DFT results

We ran PBEsol+DMFT on the Mg3La2Co2 (1 0 0) surface (C2/m) (5.0 Å thick) and found that its max. long-lived d moment (PM state) is 0.280 Bohr magnetons, its maximum short-time (τ = 0) d-shell moment is 1.449 Bohr magnetons and its quasiparticle mass renormalisation is 1.318.
When Te incorporated on the Al sublattice in cubic aluminum nitride (F-43m) (1 of 27 replaced) is calculated with HSE06 (remark: doubtful), the net μ_spin per cell is 0.250 Bohr magnetons and the maximum spin magnetic moment on a single atom is 0.083 Bohr magnetons.
We ran PBEsol on Zr incorporated on the Y sublattice in YAuO (P4/nmm) (1 of 8 replaced) and found that its theoretical HOMO-LUMO energy gap ΔEHL is 0.000 eV.
We ran r2SCAN-L on the neutral Au vacancy (12-fold site) in Au5AgGa (P4/mmm) (28-atom simulation cell) and found that its average DOS within approximately ±0.4 eV of the Fermi level is 0.308 states/eV per atom.
When Ca2HfIr3 (P63/mmc) is calculated with PET-OMat-S (machine-learned potential), the Hill shear modulus is 48.46 GPa, the VRH Young's modulus is 129.5 GPa, the single-crystal elastic constant C11 is 213.5 GPa, the single-crystal elastic constant C12 is 87.34 GPa, the single-crystal elastic constant C13 is 86.41 GPa and the single-crystal elastic constant C33 is 238.6 GPa.
We ran r2SCAN+D3(BJ) on Hf2ZrTiAsS7 (P1) (dopants close together) and found that its a is 7.242 Å, its unit cell dimension b is 7.270 Å, its length of lattice vector c is 11.73 Å and its shortest As–As distance is 2.418 Å.
We ran r2SCAN+rVV10 on Mn incorporated on the Si sublattice in beta-magnesium orthosilicate (1 of 8 replaced) (remark: doubtful: the cell isn't fully relaxed) and found that its ΔE_sub is 4.53 eV.
When the CaLa2ThN4 (1 0 0) surface (I4/mmm) (5.1 Å thick) is calculated with HSEsol, the theoretical VBM–CBM gap is 1.80 eV.